r2SCAN+U run on Cr2Sr2KF11 (space group #139) finished: ab-plane effective electron mass = 6.8 m_e, effective mass of electrons along the crystallographic c axis = 2.9 m_e
r2SCAN meta-GGA run on Ta2MnRu3 (space group P4/mmm) finished: Drude plasma energy ħΩ_p = 2.76 eV, rms Fermi velocity ⟨v_F²⟩^(1/2) = 3.88 ×10⁵ m/s, product of resistivity and mean free path = 26.5 ×10⁻¹⁶ Ω m², ω_p,min = 1.58 eV, ħω_p (max) = 3.20 eV, ρλ along the most favorable axis = 19.6 ×10⁻¹⁶ Ω m²
HSE06 hybrid DFT run on DyTbK2Se4 (space group #10) (remark: 4f levels left out) finished: calculated E_g = 2.7 eV
r2SCAN meta-GGA run on C6H8CdN6O6 (space group P21/c) finished: r2SCAN-calculated gap in the absence of spin-orbit effects = 4.55 eV
r2SCAN meta-GGA run on In2Y6C (space group #225) finished: magnetization = 0.048 T, spin polarization of the density of states at the Fermi level = 7 %
HSE06 hybrid DFT run on Pu2CeNa3S6 (space group #12) finished: calculated E_g (direct) = 2.50 eV
r2SCAN+rVV10 run on SnNa2Br5 (space group #63) finished: 5s orbital population per Sn atom (occupied states) = 1.6, mean energy of the filled tin 5s states measured from the Fermi level = -6.44 eV, 5p orbital population per Sn atom (occupied states) = 1.7, 4p orbital population per Br atom (occupied states) = 5.5, mean energy of the filled bromine 4p states measured from the Fermi level = -2.63 eV
HSE06 hybrid DFT run on Ca2NiPd4Ge3 (space group P-4m2) finished: calculated E_g = 0.0 eV
r2SCAN+rVV10 run on La4As3 (space group #220) finished: interband ε_2 at 0.5 eV = 39, interband ε_2 at 0.75 eV = 19, interband ε_2 at 1 eV = 19, interband ε_2 at 1.25 eV = 17, interband ε_2 at 1.5 eV = 13, interband ε_2 at 2 eV = 7.0
r2SCAN meta-GGA run on RhCoTi2 (space group #123) finished: Bader partial charge averaged over Ti sites = 1.38 e, Bader partial charge averaged over Co sites = -1.00 e, Bader partial charge averaged over Rh sites = -1.76 e
r2SCAN meta-GGA run on La2Al2GeS8 (space group Cmc21) finished: conduction-band effective mass = 1.10 m_e
r2SCAN meta-GGA run on Cs2HPO3 (space group #62) finished: conduction-band effective mass = 1.70 m_e
r2SCAN+rVV10 run on Sr4SbAsI2 (space group #10) finished: average QTAIM atomic volume of Sr = 21.5 Å3, average QTAIM atomic volume of Sb = 55.5 Å3, average QTAIM atomic volume of As = 48.5 Å3, average QTAIM atomic volume of I = 54.5 Å3
r2SCAN meta-GGA run on NiMnCaAs2 (space group #119) finished: 4p orbital population per As atom (occupied states) = 4.2, mean energy of the filled arsenic 4p states measured from the Fermi level = -3.75 eV
r2SCAN meta-GGA run on SnAlHf4C2 (space group #187) finished: 400–700 nm absorption cross section per volume of a sphere in water in the small-particle limit = 15 μm²/μm³, 700–1350 nm absorption cross section per volume of a sphere in water in the small-particle limit = 5.7 μm²/μm³
r2SCAN+rVV10 run on Bi3Sb2 (space group #8) finished: Bi-6s N(E_F) per eV per Bi atom = 0.005, Bi-6p N(E_F) per eV per Bi atom = 0.016, Sb-5s N(E_F) per eV per Sb atom = 0.002, Sb-5p N(E_F) per eV per Sb atom = 0.036